formula, space group, case, method, remark, result
rutile stannic oxide, P4_2/mnm, "sulfur substituting for oxygen, charge +1, spin 1/2, about C2v symmetry, nucleus: Sn with 5 O at 1.96 to 2.10 Å and 1 S at 2.40 Å, 2.4 Å from the atom with the most spin, mean of 2 alike", HSE06, this charge is never the stable one; the isotropic part lacks core polarization, Fermi contact term of the ¹¹⁹Sn hyperfine interaction 131 MHz; A_dip(¹¹⁹Sn) (A∥ = A_iso + 2A_dip) 5.44 MHz
"hydroxylated m-HfO2(-111) surface (OH coverage: 2.3 nm⁻² terminal, 2.3 nm⁻² bridging)", -, "band of the Hf-F stretch of F bonded to Hf and Mo (the higher in wavenumber of 2 such; 2 modes per cell) at the reacting site before the step O-MoF5* + H2O → O-MoF4(OH)* + HF (earlier: MoF6 binds at O-H and loses F as HF), 1.3 nm² supercell", r2SCAN+rVV10, "not checked against measurements; other bonds also changed, which the equation doesn't show; less sure, as it couples to atoms that were held", out-of-plane IR intensity per cell 51 km/mol